Calculated properties

crystal  case  theory  remark  ε<sub>opt</sub>(+2→+1) above the m-HfO<sub>2</sub> VBM [eV]  lattice relaxation energy following the vertical +2 → +1 transition [eV]  mass-weighted structural difference between the equilibrium geometries in charge states +2 and +1 [amu^½ Å]
interstitial-type O defect near the interface of a monoclinic HfO<sub>2</sub>(001) layer on non-crystalline SiO<sub>2</sub>  5.1 Å into the monoclinic HfO2 from interface 2, bonded to 3 Hf + 1 O at charge +2, bonded to 3 Hf at charge -2  HSE06 hybrid DFT  one site in one model; a metastable level; not converged with the cell's size; this method missed its lab check; includes rebonding  5.67  4.39  9.3